Calculated properties

amorphous indium-zinc oxide (1:1 In:Zn), O atom (bonded to 3 In and 1 Zn; 3.05 Å from the defect) at an O vacancy (charge 0; the missing O was bonded to 2 In and 2 Zn; nearest metals Zn at 1.7 Å, In at 1.8 Å, In at 2.1 Å, Zn at 2.3 Å and Zn at 3.0 Å) / HSE06 on r2SCAN geometries (remark: such values missed their lab check; a learned potential made the glass) / quadrupole coupling C_Q of ¹⁷O: -3.37 MHz
TS for inward diffusion of F at Mo(111), F coverage 5.8 nm⁻² (3 per cell), least strongly bound atom between its lowest-energy surface and subsurface (depth ≤ 2.15 Å) sites, others stay on the surface / rev-vdW-DF2 / vibrational frequency of F in the fixed host (lower of two modes across the path): 239 cm⁻¹ / vibrational frequency of F in the fixed host (higher of two modes across the path): 481 cm⁻¹
amorphous indium-zinc oxide (2:1 In:Zn), In atom (with a share of the trapped electrons; neighbours O at 2.19, 2.22, 2.26 and 2.27 Å; nearest metal In at 2.85 Å; 2.15 Å from the defect) at an O vacancy (charge 0; the missing O was bonded to 3 In and 1 Zn; nearest metals In at 2.0 Å, In at 2.1 Å, In at 2.5 Å, Zn at 2.8 Å and In at 3.0 Å) / HSE06 ΔSCF on r2SCAN geometries (remark: not checked against measurements; a learned potential made the glass; it may ionize in a larger cell) / core-level In 3d binding-energy shift (relative to its element's mean in the defect-free film): -0.37 eV
subsurface N interstitial at the Al-terminated NiAl(100) surface, weakest-bound N at 10.6 atoms/nm² (7/cell), most stable subsurface site at depth ≤ 2.15 Å, others still adsorbed / rev-vdW-DF2 (remark: this method missed its lab check on pure metals; metastable, as a structure with another adatom moved lies lower) / energy relative to N on the surface: 2.27 eV
amorphous In-Ga-Zn-O (In:Ga:Zn = 5:1:6), In atom (bonded to 5 O; 3.94 Å from the defect) at an O vacancy holding two H (charge +2; as one H on metal and a hydroxyl; the missing O was bonded to 4 Zn; nearest metals Zn at 1.9 Å, Zn at 1.9 Å, Zn at 2.0 Å, Zn at 2.0 Å and Ga at 3.6 Å) / LAK on r2SCAN geometries (remark: such values missed their lab check, which had only other elements; a learned potential made the glass) / quadrupole coupling C_Q of ¹¹⁵In: -208 MHz
clean cubic TaN(100) in a distorted geometry, O atom (in CH3O; bonded to C, and to Ta of the surface) of reacted SiMe3(OMe) (split into C3H9Si (on N) and CH3O (on Ta)), surface coverage 0.65 nm⁻² / RPBE ΔSCF on r2SCAN+rVV10 geometries (remark: not checked against measurements; the thin slab distorts; the surface is metastable, as it has a lower form; the slab is probably too thin, so it may be 0.4 eV off; other products may be lower) / core-level O 1s binding-energy shift (relative to O bonded to C and Si in gaseous SiMe3(OMe), after adding the adsorbate-free surface's work function): -2.80 eV
alpha-niobium dioxide (space group I41/a, No. 88), C at the O position (C_O), Wyckoff position 16f, coordinated by 3 Nb at 2.04 Å on average / r2SCAN with HSE06 band edges (remark: a further charge may be stable; a lower state may be missing) / highest stable charge: 0.00 e / lowest stable charge: -2 e
AlN(0001) with 6.0 × 10¹⁴ HCl/cm² adsorbed on an initial termination of 75% Al–NH2 and 25% Al–NH3, surface unit cell of 1.00 nm² / HSE06//r2SCAN+rVV10 (remark: the polar slab has an unscreened field) / highest occupied level of the slab's upper half (relative to vacuum): -6.68 eV
reaction TiCpCl3* + SiH3* → TiCpCl2* + SiH3Cl* on Si/Ti-terminated C54-TiSi2(131) (axes a < b < c) / rev-vdW-DF2 (remark: this method missed its lab check; a much lower path may exist) / activation barrier from the separately adsorbed reactants: 1.94 eV
MoSi2(10-11) surface reaction SiBr2CH3* → SiBrCH3* + Br* (hexagonal crystal structure, Si-terminated slab) / r2SCAN+rVV10//rev-vdW-DF2 (remark: not checked against measurements; the surface itself rearranges) / reaction energy (each species adsorbed separately): -0.93 eV
reaction Rh(acac)(CO)2* → Rh(acac)(CO)* + CO* on Rh(211) precovered with 7.3 CO per nm², 1.78 nm² cell, acac: acetylacetonate / RPBE//rev-vdW-DF2 / energy of the transition state relative to the gas-phase reactant: 1.58 eV
*CH3I → *CH3 + *I on Mo5Si3(110) (Si-terminated) / optB88-vdW//rev-vdW-DF2 (remark: the same calculation in rev-vdW-DF2 missed its lab check) / activation barrier from the adsorbed reactant: 0.66 eV / energy of the transition state relative to the gas-phase reactant: -0.24 eV
amorphous indium-gallium oxide (2:1 In:Ga), In atom (bonded to 5 O and 1 H; to 6 O without the defect; 2.00 Å from the defect) at interstitial H (charge -1; as H on metal; nearest metals In at 2.0 Å, In at 2.0 Å, Ga at 3.0 Å, Ga at 3.2 Å and In at 3.5 Å) / LAK on r2SCAN geometries (remark: such values missed their lab check, which had only other elements; a learned potential made the glass; usually not the lowest form at this charge; includes a lasting rearrangement of the glass) / quadrupole coupling C_Q of ¹¹⁵In: 203 MHz
the reaction SiH3N(CH3)2* → SiH2N(CH3)2* + H* on Ni-terminated δ-Ni2Si(100) (axes b < a < c) precovered with 3.8 N(CH3)2 per nm², 1.05 nm² cell / optB88-vdW//rev-vdW-DF2 (remark: the same calculation in rev-vdW-DF2 missed its lab check on clean surfaces' barriers; the surface itself rearranges; the layer rearranges into a higher form than its reference, and a lower one may exist) / activation barrier from the adsorbed reactant: 0.16 eV / energy of the transition state relative to the gas-phase reactant: -1.27 eV / energy of the transition state less that on the clean surface, both relative to the gas: 0.71 eV
the aqueous cleavage of the Si-N bond of Si(NH2)F2-NHSiH3 (a cluster model of silicon nitride) by H3PO4 with H3O⁺, 3 further explicit waters, etchant at 1 mol/L, its parts already together, associative path / r2SCAN-D4/SMD//B3LYP-D4 (remark: this method missed its lab check; the change with temperature is unreliable; probably overstates the barrier, as another protonated group would leave first; ωB97M-V's Si-N barriers are far below those from measured etch rates) / log10 of the Eyring rate per bond in s⁻¹ (80 °C, 1 mol/L of preassociated etchant): 5.1 / log10 of the Eyring rate per bond in s⁻¹ (160 °C, 1 mol/L of preassociated etchant): 6.8
hafnon (hafnium orthosilicate), Y–Al complex (Y_Hf–Al_Si), charge -1, spin 1/2, about Cs symmetry, nucleus: O with 1 Al at 1.79 Å, 1 Hf at 2.26 Å and 1 Y at 2.28 Å, with the most spin / r2SCAN on HSE06 geometries / quadrupole coupling eQVzz/h of ¹⁷O: -12.9 MHz / net spin on the atom (in its Voronoi cell): 0.740 electrons
β-Si3N4(10-10) termination carrying 4.5 NH2 + 4.5 NH per nm², C atom (bonded to 3 H and Al; C-Al 1.98 Å) of intact adsorbed AlMe3, surface coverage 0.76 nm⁻² / r2SCAN on r2SCAN+rVV10 geometries / Bader charge of C (ground state): -0.66 e / Bader charge of C (with the core hole, counting its charge): -1.33 e / adsorbate's gain of Bader electrons with the core hole (which overstates the charge transfer): 0.07
α-quartz SiO2(0001) slab with geminal silanols at 9.7 per nm², band of the bend of OH bonded to Si (the lower in wavenumber of 2 such; 3 modes per cell), 1.4 nm² supercell / r2SCAN+rVV10 (remark: such values missed their lab check in r2SCAN+rVV10) / harmonic wavenumber (intensity-weighted mean): 1003 cm-1 / harmonic wavenumber with D in place of H: 760 cm-1
hexagonal germanium oxide, S at the O position (S_O), net spin moment: 0 μB for charge +2, 1 μB for charge +1, metastable defect configuration for charge +2 / DFT-r2SCAN (remark: the same atoms are lower as another defect; such energies were too low in their lab check) / vertical emission energy if radiative (electron capture at charge +2): 1.08 eV / vertical photoionization energy (hole release from charge +2): 3.14 eV
thermal ALD of Pt on Pt(111) from Pt(CH3)2(CO)2, then CH3CH2I, then H2, doses: 10 Pa for 2 s then 100 Pa for 10 s then 100 Pa for 10 s, with 5 s purges / a mean-field microkinetic model on rev-vdW-DF2 (worse than guessing on published processes) (remark: this model missed its lab check; the model has no sink for the precursor's carbon, so any that stays limits growth; by-products leave only because the model's crowding weakens their binding; unlimited, CVD-like growth from an endless supply of gas, with solid C favoured) / net Pt growth per cycle (200 °C): 45 atoms/nm² / net Pt growth per cycle (300 °C): 2700 atoms/nm² / net Pt growth per cycle (400 °C): 45000 atoms/nm²
the aqueous cleavage of the Hf-O bond of Hf(OH)F2-OHf(OH)3 (a cluster model of HfO2) by HCl, 3 further explicit waters, etchant at 1 mol/L, its parts already together, a path on which the metal first binds the new group / ωB97M-V/C-PCM//B3LYP-D4 (remark: this method missed its lab check; the change with temperature is unreliable; the metal has fewer neighbors than in many solids, so may react far more easily than its film; the metal may hold too few waters; ωB97M-V's barriers on metals are below measured ones; forms with a further bridge, which can be much lower, were left out) / log10 of the Eyring rate per bond in s⁻¹ (80 °C, 1 mol/L of preassociated etchant): 1.7
O-vacancy–2H complex near the interface of a HfO2 overlayer on Ge(001), depth 0.4 Å into a-HfO2 above interface 1, the upper Ge(001) face / DFT-r2SCAN (remark: one site in one model; one charge is only metastable; includes a wider rearrangement of the stack; its rebonding leaves an atom further out short of a bond; the same calculation in HSE06 missed its lab check) / transition level above valence band of Ge (0/-1): 1.75 eV / transition level above valence band of Ge (0/-2): 1.08 eV / transition level above valence band of Ge (-1/-2): 0.41 eV
Zn on Hf's site near the interface of amorphous HfO2 on amorphous InGaZnO4, 0.5 Å into the amorphous HfO2 from interface 2, at a site bonded to 8 O / HISS (remark: one site in one model; involves a charge at which the stack's own anions bond to each other; not converged with the cell's size; the same calculation in HSE06 missed its lab check) / transition level above valence band of amorphous InGaZnO4 (0/-2): 2.33 eV
gas-phase conversion of W(OH)Cl5 to W(OH)2Cl4 via protonolysis by H2O with release of HCl / transition-state theory with Eckart tunneling on ωB97M-V//ωB97X-D3(BJ) (remark: this method missed its lab check on rates) / log10 of the reaction probability per collision (100 °C, high-pressure limit): -13.8 / log10 of the reaction probability per collision (200 °C, high-pressure limit): -11.9 / log10 of the reaction probability per collision (300 °C, high-pressure limit): -10.7 / log10 of the reaction probability per collision (400 °C, high-pressure limit): -9.8
hydroxylated m-HfO2(-111) slab, 2.3 OH nm⁻² terminal and 2.3 OH nm⁻² bridging, recoil ejection of O from the surface, 10.97 eV primary knock-on atom O, 1.75 Å deeper than the outermost atom, 3 O–Hf bonds to the slab, directed along the normal toward vacuum, 1.31 nm² cell, 0 K, one simulation / r2SCAN molecular dynamics / rise of the O (at 4.77 fs): 0.54 Å / rise of the O (at 10.07 fs): 1.07 Å / rise of the O (at 15.37 fs): 1.51 Å / rise of the O (at 23.38 fs): 2.04 Å / rise of the O (at 32.38 fs): 2.53 Å / rise of the O (at 42.88 fs): 3.03 Å
clean InP(110) surface, etch step SOCl2(g) → 2 Cl (each on 1 In) + SO (on 1 In and 1 P) (SOCl2 breaking its S-Cl bond), surface unit cell of 1.47 nm² / transition-state theory on HSE06-D3(BJ)//r2SCAN+rVV10 (remark: not checked against measurements; a lower path may exist) / log10 of the rate of crossing the barrier in s⁻¹ (from the gas at 1 Torr, per free site, 600 °C): 3.9 / log10 of the rate constant of crossing the barrier in s⁻¹ (from the adsorbed state, 25 °C): 9.4 / log10 of the rate constant of crossing the barrier in s⁻¹ (from the adsorbed state, 250 °C): 10.8 / log10 of the rate constant of crossing the barrier in s⁻¹ (from the adsorbed state, 600 °C): 11.5
hydroxylated anatase TiO2(001), with 4.7 terminal OH per nm², reaction O-H* + O-Ti(OH)3* → (O)2Ti(OH)2* + H2O (condensation; following O-H* + TiCl4 → O-TiCl3* + HCl and then O-TiCl3* + H2O → O-TiCl2(OH)* + HCl and then O-TiCl2(OH)* + H2O → O-TiCl(OH)2* + HCl and then O-TiCl(OH)2* + H2O → O-Ti(OH)3* + HCl; the grafted Ti is bonded to two O of the surface), 1.28 nm² cell / ωB97M-V//r2SCAN+rVV10 (remark: not checked against measurements; the path ends above the lowest product, and the step's own rise may be far lower) / overall barrier (largest rise from any state to a later one, desorption included): 1.98 eV
single Ga adatom on the Au(111) surface / r2SCAN+rVV10 (remark: this method missed its lab check on barriers) / hopping diffusion barrier in the easiest direction: 0.090 eV
atomic O on Si-terminated NbSi2(10-12) with 13.7 O per nm² preadsorbed, 1.53 nm² surface supercell / rev-vdW-DF2 (remark: the surface itself rearranges; the layer rearranges into a higher form than its reference, and a lower one may exist; the layer has a lower arrangement that the search missed; may include a further rebuilding of the surface) / shortest bond from adsorbate O to surface Si: 1.66 Å
beta-Ga2O3 (space group C2/m), Re on Ga's site, charge +2, spin 1, on the Ga site with 6 O at a mean 2.00 Å, about C1 symmetry / r2SCAN on HSE06 geometries / net spin on all the Ga atoms: 0.07 electrons / net spin on all the O atoms: 0.46 electrons / net spin on all the Re atoms: 1.47 electrons
amorphous In-Ga-Zn-O (In:Ga:Zn = 1:3:2), O atom (bonded to 1 In and 3 Zn; 3.96 Å from the defect) at interstitial H (charge +1; as a hydroxyl; nearest metals Ga at 2.4 Å, In at 2.5 Å, In at 2.5 Å, Zn at 2.7 Å and Ga at 2.9 Å) / HSE06 on r2SCAN geometries (remark: such values missed their lab check; a learned potential made the glass) / quadrupole coupling C_Q of ¹⁷O: -2.49 MHz
Ge-centred dangling bond with Si₂Ge back-bonds near the SiO2/Si0.5Ge0.5(001) interface with Si0.5Ge0.5 at its own relaxed lattice constant, 0.5 Å into the Si0.5Ge0.5 from interface 2, total charge 0, reaction: Ge-H + H2O → Ge-OH + H2 / HSE06 + transition-state theory with a kT/h prefactor (remark: one path at one site in one model; the products have a lower arrangement; not checked against measurements) / log10 of the zero-point-corrected reverse rate per second (at 125 °C): -0.3 / log10 of the zero-point-corrected reverse rate per second (at 400 °C): 5.3